Formula  Space group  System  Functional  Remark  Result
wurtzite GaN  P63mc  Ti migration by the interstitial mechanism, path: the lowest for long-range travel within one plane, charge +3  r²SCAN  the supercell may bias an open shell's anisotropy; not checked against measurements  migration barrier at a hydrostatic volume change of -1.5% 1.977 eV; migration barrier at a hydrostatic volume change of +1.5% 1.827 eV; migration barrier at -2% biaxial strain in the (001) plane 1.975 eV; migration barrier at +2% biaxial strain in the (001) plane 1.796 eV; migration barrier at -1% strain under uniaxial stress along [100] in the most favourable orientation 1.843 eV; migration barrier at +1% strain under uniaxial stress along [100] in the most favourable orientation 1.801 eV
rhombohedral LaAlO3  R-3c  B migration by the interstitial mechanism, path: the lowest for long-range travel within one plane, charge +3  r²SCAN  rough, as the host's stress is far from linear; a rival form or path lies close; depends on the cell's size; not checked against measurements  migration barrier at a hydrostatic volume change of -1.5% 1.805 eV; migration barrier at a hydrostatic volume change of +1.5% 1.659 eV; migration barrier at +2% biaxial strain in the (001) plane 2.052 eV; migration barrier at -1% strain under uniaxial stress along [100] in the most favourable orientation 1.772 eV
HfZrO4  Pc  Fe migration by the interstitial mechanism, an ordered alloy, path: the lowest for long-range travel along one line, charge +3  r²SCAN  a change of spin could lower the barrier; a rival form or path lies close; the supercell may bias an open shell's anisotropy; not checked against measurements  migration barrier at a hydrostatic volume change of -1.5% 3.156 eV; migration barrier at a hydrostatic volume change of +1.5% 3.264 eV; migration barrier at -2% biaxial strain in the (001) plane 3.084 eV; migration barrier at +2% biaxial strain in the (001) plane 3.344 eV; migration barrier at -1% strain under uniaxial stress along [100] 3.169 eV; migration barrier at +1% strain under uniaxial stress along [100] 3.262 eV
beta-Si<sub>3</sub>N<sub>4</sub>  -  interstitial palladium (Pd<sub>i</sub>) diffusion, path: the lowest for long-range travel along one line, charge 0  r²SCAN  not checked against measurements  migration barrier at a hydrostatic volume change of -1.5% 0.276 eV; migration barrier at a hydrostatic volume change of +1.5% 0.269 eV; migration barrier at -2% biaxial strain in the (001) plane 0.322 eV; migration barrier at +2% biaxial strain in the (001) plane 0.227 eV; migration barrier at -1% strain under uniaxial stress along [100] 0.278 eV; migration barrier at +1% strain under uniaxial stress along [100] 0.265 eV
hexagonal La2O3  P-3m1  W migration by the interstitial mechanism, path: the lowest for long-range travel within one plane, charge +2  r²SCAN  not checked against measurements  migration barrier at a hydrostatic volume change of -1.5% 2.525 eV; migration barrier at a hydrostatic volume change of +1.5% 1.921 eV; migration barrier at -2% biaxial strain in the (001) plane 2.101 eV; migration barrier at +2% biaxial strain in the (001) plane 2.194 eV; migration barrier at -1% strain under uniaxial stress along [100] in the most favourable orientation 2.129 eV; migration barrier at +1% strain under uniaxial stress along [100] in the most favourable orientation 2.097 eV
4H-SiC  P63mc  Ge migration by the interstitial mechanism, path: the lowest for long-range travel within one plane, charge 0  r²SCAN  a rival form or path lies close; not checked against measurements  migration barrier at a hydrostatic volume change of -1.5% 1.802 eV; migration barrier at a hydrostatic volume change of +1.5% 1.962 eV; migration barrier at +2% biaxial strain in the (001) plane 2.154 eV; migration barrier at -1% strain under uniaxial stress along [100] in the most favourable orientation 1.814 eV; migration barrier at +1% strain under uniaxial stress along [100] in the most favourable orientation 1.897 eV
zinc-blende AlAs  #216  interstitial oxygen (O<sub>i</sub>) diffusion, path: the lowest for long-range travel, charge 0  r²SCAN  a rival form or path lies close; not checked against measurements  migration barrier at a hydrostatic volume change of -1.5% 1.317 eV
Ge-I  -  interstitial argon (Ar<sub>i</sub>) diffusion, path: the lowest for long-range travel, charge 0  r²SCAN  this method missed its lab check  migration barrier at a hydrostatic volume change of -1.5% 1.292 eV; migration barrier at a hydrostatic volume change of +1.5% 1.255 eV; migration barrier at -2% biaxial strain in the (001) plane in the most favourable orientation 1.296 eV; migration barrier at +2% biaxial strain in the (001) plane in the most favourable orientation 1.232 eV; migration barrier at -1% strain under uniaxial stress along [110] in the most favourable orientation 1.213 eV; migration barrier at +1% strain under uniaxial stress along [110] in the most favourable orientation 1.198 eV
alpha-quartz SiO<sub>2</sub>  -  interstitial potassium (K<sub>i</sub>) diffusion, path: the lowest for long-range travel along one line, charge +1  r²SCAN  depends on the cell's size; not checked against measurements  migration barrier at a hydrostatic volume change of -1.5% 0.073 eV; migration barrier at a hydrostatic volume change of +1.5% 0.046 eV; migration barrier at -2% biaxial strain in the (001) plane 0.121 eV; migration barrier at +2% biaxial strain in the (001) plane 0.012 eV; migration barrier at -1% strain under uniaxial stress along [100] in the most favourable orientation 0.042 eV; migration barrier at +1% strain under uniaxial stress along [100] in the most favourable orientation 0.021 eV
monoclinic ZrO<sub>2</sub>  -  interstitial copper (Cu<sub>i</sub>) diffusion, path: the lowest for long-range travel within one plane, charge +1  r²SCAN  not checked against measurements  migration barrier at a hydrostatic volume change of -1.5% 1.833 eV; migration barrier at a hydrostatic volume change of +1.5% 1.608 eV; migration barrier at -2% biaxial strain in the (001) plane 1.912 eV; migration barrier at +2% biaxial strain in the (001) plane 1.527 eV; migration barrier at -1% strain under uniaxial stress along [100] 1.756 eV; migration barrier at +1% strain under uniaxial stress along [100] 1.692 eV
θ-Al2O3  C2/m  Cu migration by the interstitial mechanism, path: the lowest for long-range travel along one line, charge +1  r²SCAN  not checked against measurements  migration barrier at a hydrostatic volume change of -1.5% 0.063 eV; migration barrier at a hydrostatic volume change of +1.5% 0.079 eV; migration barrier at -2% biaxial strain in the (001) plane 0.054 eV; migration barrier at +2% biaxial strain in the (001) plane 0.090 eV; migration barrier at -1% strain under uniaxial stress along [100] 0.072 eV; migration barrier at +1% strain under uniaxial stress along [100] 0.068 eV
ZB GaAs  -  interstitial tin (Sn<sub>i</sub>) diffusion, path: the lowest for long-range travel, charge +2  r²SCAN  a rival form or path lies close; this method missed its lab check  migration barrier at a hydrostatic volume change of -1.5% 1.239 eV; migration barrier at a hydrostatic volume change of +1.5% 1.250 eV; migration barrier at -2% biaxial strain in the (001) plane in the most favourable orientation 1.131 eV; migration barrier at +2% biaxial strain in the (001) plane in the most favourable orientation 1.187 eV; migration barrier at -1% strain under uniaxial stress along [110] in the most favourable orientation 1.209 eV; migration barrier at +1% strain under uniaxial stress along [110] in the most favourable orientation 1.226 eV
diamond cubic Si  Fd-3m  Ag migration by the interstitial mechanism, path: the lowest for long-range travel, charge +1  r²SCAN  this method missed its lab check  migration barrier at a hydrostatic volume change of -1.5% 0.386 eV; migration barrier at a hydrostatic volume change of +1.5% 0.319 eV; migration barrier at -2% biaxial strain in the (001) plane in the most favourable orientation 0.413 eV; migration barrier at +2% biaxial strain in the (001) plane in the most favourable orientation 0.300 eV; migration barrier at -1% strain under uniaxial stress along [110] in the most favourable orientation 0.347 eV; migration barrier at +1% strain under uniaxial stress along [110] in the most favourable orientation 0.323 eV
monoclinic HfO<sub>2</sub>  -  diffusion of oxygen-site nitrogen via oxygen vacancies, path: the lowest for long-range travel along one line, charge +1  r²SCAN  a rival form or path lies close; not checked against measurements  migration barrier at a hydrostatic volume change of -1.5% 2.253 eV; migration barrier at a hydrostatic volume change of +1.5% 2.365 eV; migration barrier at -2% biaxial strain in the (001) plane 2.211 eV; migration barrier at +2% biaxial strain in the (001) plane 2.315 eV; migration barrier at -1% strain under uniaxial stress along [100] 2.295 eV; migration barrier at +1% strain under uniaxial stress along [100] 2.326 eV
body-centered cubic Ta  -  interstitial hydrogen (H<sub>i</sub>) diffusion, path: the lowest for long-range travel  PBEsol  this method missed its lab check  migration barrier at a hydrostatic volume change of -1.5% 0.186 eV; migration barrier at a hydrostatic volume change of +1.5% 0.182 eV; migration barrier at -2% biaxial strain in the (110) plane in the most favourable orientation 0.170 eV; migration barrier at +2% biaxial strain in the (110) plane in the most favourable orientation 0.120 eV; migration barrier at -1% strain under uniaxial stress along [100] in the most favourable orientation 0.176 eV; migration barrier at +1% strain under uniaxial stress along [100] in the most favourable orientation 0.165 eV
delta-TiN  -  diffusion of nitrogen-site arsenic via nitrogen vacancies, path: the lowest for long-range travel  PBEsol  a rival form or path lies close; not checked against measurements  migration barrier at a hydrostatic volume change of -1.5% 3.669 eV; migration barrier at a hydrostatic volume change of +1.5% 3.306 eV; migration barrier at -2% biaxial strain in the (001) plane in the most favourable orientation 3.700 eV; migration barrier at +2% biaxial strain in the (001) plane in the most favourable orientation 2.916 eV; migration barrier at -1% strain under uniaxial stress along [100] in the most favourable orientation 3.477 eV; migration barrier at +1% strain under uniaxial stress along [100] in the most favourable orientation 3.363 eV